DFT results

## Cs2PbCrBr6 (I4/mmm)
r2SCAN+U+rVV10 results
chromium 3d band centre (filled states only, valence band top at zero): -2.75 eV
Br 4p electron count per atom (filled states): 5.6
bromine 4p band centre (filled states only, valence band top at zero): -3.49 eV

## BaAg2SiTeSe3 (Cm, no. 8)
r2SCAN+rVV10 results
tellurium 5s band centre (filled states only, valence band top at zero): -11.64 eV
Te 5p electron count per atom (filled states): 4.7
tellurium 5p band centre (filled states only, valence band top at zero): -3.09 eV
Se 4p electron count per atom (filled states): 4.8
selenium 4p band centre (filled states only, valence band top at zero): -3.51 eV

## KTlFe2I8 (C2/m)
r2SCAN+U+rVV10 results
iron 3d band centre (filled states only, valence band top at zero): -5.49 eV
I 5p electron count per atom (filled states): 5.4
iodine 5p band centre (filled states only, valence band top at zero): -1.39 eV

## K2LaBiTe4 (P2/m, no. 10)
r2SCAN+rVV10 results
bismuth 6s band centre (filled states only, valence band top at zero): -10.22 eV
Bi 6p electron count per atom (filled states): 2.4
Te 5s electron count per atom (filled states): 1.8
tellurium 5s band centre (filled states only, valence band top at zero): -9.66 eV
Te 5p electron count per atom (filled states): 4.8
tellurium 5p band centre (filled states only, valence band top at zero): -1.17 eV